When Ag₂SiSe₃ in P2₁/c, monoclinic is calculated with DFT-PBEsol, the average Se-site bond length (first coordination sphere) is 2.301 Å. We ran DFT-HSE06 on Sn₂Se₅ in C2/m, monoclinic and found that its average Se-site bond length (first coordination sphere) is 2.755 Å.